{"formula": "PtMnSe4", "sg": "C2/m", "xc": "r²SCAN+rVV10", "Pugh's ratio B/G": 1.72, "longitudinal acoustic velocity [km/s]": 3.07, "sound velocity vT (shear mode) [km/s]": 1.76, "Debye-averaged speed of sound [km/s]": 1.95, "Debye temperature θD [K]": 210, "minimum lattice thermal conductivity κ_min [W/m-K]": 0.48}
{"formula": "La2CoFeO6", "sg": "R-3", "xc": "r²SCAN+U", "Pugh's ratio B/G": 2.17, "longitudinal acoustic velocity [km/s]": 6.42, "sound velocity vT (shear mode) [km/s]": 3.43, "Debye-averaged speed of sound [km/s]": 3.83, "Debye temperature θD [K]": 504, "minimum lattice thermal conductivity κ_min [W/m-K]": 1.4}